First-principles data

At the r²SCAN level, Co3IrPd4 (R-3m) shows a G of 82 GPa and a tensile modulus of 217 GPa.

According to r²SCAN, Na3AgAl4O8 (P-4) has a G of 42 GPa and a tensile modulus of 110 GPa.

At the PBEsol level, TaPt5Zn (P4/mmm) shows a G of 103 GPa and a tensile modulus of 268 GPa.

At the r²SCAN+rVV10 level, Cu2ReBr6 (P-3) shows a G of 9 GPa and a tensile modulus of 23 GPa.

At the r²SCAN level, Y6Ge17 (P-62m) shows a G of 40 GPa and a tensile modulus of 102 GPa.

According to r²SCAN, Ta2SiB3 (Cmcm) has a G of 203 GPa and a tensile modulus of 488 GPa.

According to r²SCAN, W3Al (P4/nmm) has a G of 126 GPa and a tensile modulus of 324 GPa.

According to r²SCAN, Cu11ZnGa4 (Pmm2) has a G of 52 GPa and a tensile modulus of 139 GPa.

According to r²SCAN+rVV10, CsCuHfSe3 (Pnma) has a G of 22 GPa and a tensile modulus of 56 GPa.

According to r²SCAN, lanthanum borogermanate stillwellite (P31) has a G of 65 GPa and a tensile modulus of 169 GPa.

According to r²SCAN+rVV10, orthorhombic indium monosulfide has a G of 22 GPa and a tensile modulus of 54 GPa.

At the r²SCAN level, Ni18Ge7Si2 (R3m) shows a G of 38 GPa and a tensile modulus of 106 GPa.

At the r²SCAN level, Ti2Co2GeTe (I-42d) shows a G of 90 GPa and a tensile modulus of 228 GPa.

At the r²SCAN+D4 level, BiCu2SbSe2S2 (Pmn21) shows a G of 26 GPa and a tensile modulus of 66 GPa.

At the r²SCAN level, Li5Ta6Se12 (P31m) shows a G of 44 GPa and a tensile modulus of 108 GPa.

According to r²SCAN, Bi4Ti3O12 (I-43d) has a G of 31 GPa and a tensile modulus of 75 GPa.

At the r²SCAN level, PaRu2Ge2 (I4/mmm) shows a G of 74 GPa and a tensile modulus of 193 GPa.

At the r²SCAN level, Zr5ZnSn3 (Cmcm) shows a G of 49 GPa and a tensile modulus of 128 GPa.

At the r²SCAN level, barium metatantalate (BaTa2O6) (Pbam) shows a G of 70 GPa and a tensile modulus of 180 GPa.

According to r²SCAN, LiNbO3-type magnesium titanate (R3c) has a G of 90 GPa and a tensile modulus of 230 GPa.

At the r²SCAN+rVV10 level, Sc4RuCl6 (Pbam) shows a G of 17 GPa and a tensile modulus of 41 GPa.

At the r²SCAN+U level, Sc7IrMo8O32 (C2/m) shows a G of 96 GPa and a tensile modulus of 251 GPa.

According to r²SCAN+rVV10, CdBe4Te5 (I-4) has a G of 34 GPa and a tensile modulus of 84 GPa.

At the r²SCAN level, Hf3CoPt2Sn3 (Imm2) shows a G of 60 GPa and a tensile modulus of 159 GPa.

According to r²SCAN, ScZrC (Imma) has a G of 64 GPa and a tensile modulus of 161 GPa.

According to r²SCAN, Zr2Ni6Rh (C2/m) has a G of 78 GPa and a tensile modulus of 206 GPa.

At the r²SCAN level, BaLaAu3Zn (P21/m) shows a G of 18 GPa and a tensile modulus of 48 GPa.

According to r²SCAN, Fe4Ni5Pt3 (Pmmm) has a G of 89 GPa and a tensile modulus of 234 GPa.

According to r²SCAN, Mn3B4 (Immm) has a G of 183 GPa and a tensile modulus of 439 GPa.

According to r²SCAN+U, AuTaWO6 (C2221) has a G of 41 GPa and a tensile modulus of 111 GPa.

According to r²SCAN, quadruple perovskite GdCu3Mn4O12 has a G of 114 GPa and a tensile modulus of 294 GPa.

At the r²SCAN level, Mn4Co4Ni4GeSi3 (P4mm) shows a G of 89 GPa and a tensile modulus of 234 GPa.